First-principles data

V3SnGe5 in C2, no. 5 | r²SCAN | compression modulus 137 GPa
Fe2PtPd in P2/m, no. 10, gold substituting for platinum, site fraction 1/8 | PBEsol | density of states N(E) averaged over approximately EF ± 0.4 eV 0.741 states/eV per atom | DOS spin polarization near EF -46.04 % | total magnetization of the cell 51.74 Bohr magnetons | highest spin magnetic moment among all atomic sites 2.934 Bohr magnetons
VAu3(100) surface in P4/nmm, no. 129, 6.2 Å thick | HSE06 | work function Φ 4.61 eV
B1 americium phosphide(001) surface, 11.2 Å thick | r²SCAN | work function Φ 3.85 eV
Li2TlI2Cl in I-42m | HSE06 (remark: doubtful: the cell and its end members may not have kept one structure) | mixing enthalpy with respect to P-4m2 Li2TlI3 and P-4m2 Li2TlCl3 24.51 meV/atom
LiSc2NbO6 in R3, no. 146, tungsten substituting for niobium, site fraction 1/4 | WC (remark: doubtful: differences from other cells or methods may come from unequal k-meshes, smearings or other settings) | highest spin magnetic moment among all atomic sites 0.494 Bohr magnetons
Hg2OS in I-42d, no. 122 | HSE06 | enthalpy of formation -0.15 eV atom⁻¹
InAlPAs(010) surface in Cm, no. 8, 10.2 Å thick | HSE06 | CBM depth below vacuum 4.09 eV
Sc2Fe3Ir in R-3m, no. 166, neutral vacancy on the scandium sublattice, 24-atom supercell, elemental reference states | HSE06 (remark: doubtful: it includes the strain energy of another functional's geometry) | ΔEf 3.94 eV
CuHf2Bi3 in P-4m2, no. 115, arsenic substituting for bismuth (8-fold site), site fraction 1/12 | HSE06 | substitution energy -0.78 eV
MgHg2Zn3Te6 in Cm, no. 8 | PBEsol | lattice parameter a 23.12 angstrom | lattice constant b 4.422 angstrom | lattice constant c 7.275 angstrom | conventional-cell β 90.18 °
MoReS4 in Cm, no. 8, freestanding sheet, 2-layer | vdW-DF2 | theoretical lowest direct bandgap 0.522 eV
Al3AsSb2 in I-4m2, (100) surface, 8.5 Å film | TASK | VBM depth below vacuum 5.18 eV
BaHSeBr in Cmc2_1, no. 36 | r²SCAN (remark: doubtful) | effective mass of electrons 0.77 m0
Cu3Au-type PdCu3, arsenic substituting for copper, site fraction 1/24 | r2SCAN+rVV10 (remark: doubtful: it includes the strain energy of another functional's geometry) | substitution energy -0.41 eV
ScCu8Sn3 in P3m1, no. 156, neutral tin on the copper site (site 2 of 4), 36-atom supercell, elemental reference states | r²SCAN | ΔEf 1.12 eV